C10H6Cl6N2Zn (P-4b2, tetragonal)
functional: r²SCAN+rVV10
C–H nearest-neighbor distance: 1.08 Å
C–N nearest-neighbor distance: 1.34 Å
smallest carbon–carbon separation d_min: 1.39 Å
C–Cl nearest-neighbor distance: 1.73 Å
Zn–N nearest-neighbor distance: 2.17 Å
Zn–Cl nearest-neighbor distance: 2.47 Å

Ge6HoMn6 (P6/mmm, hexagonal)
functional: DFT-r2SCAN
Mn–Ge nearest-neighbor distance: 2.51 Å
smallest germanium–germanium separation d_min: 2.54 Å
Ho–Ge nearest-neighbor distance: 2.80 Å